DFT results

With DD-r²SCAN, we obtain for C_O in baddeleyite-type hafnium(IV) oxide (O site surrounded by 3 Hf atoms averaging 2.08 Å away, m_tot(q = +4) = 0 μB, m_tot(q = +3) = 1 μB, q = +4 not in its ground-state configuration) (remark: it has rearranged away from the named sites) a mass-weighted displacement ΔQ between the charge states (+4/+3) of 3.04 amu^½ Å and a largest displacement of an atom between the charge states (+4/+3) of 0.21 Å.
Calculations on Mg_Si in elemental silicon (M_tot = 3 μ_B at q = +1, M_tot = 2 μ_B at q = 0) with DD-r²SCAN (remark: the spin is unsure) yield a mass-weighted displacement ΔQ between the charge states (+1/0) of 1.25 amu^½ Å and a largest displacement of an atom between the charge states (+1/0) of 0.11 Å.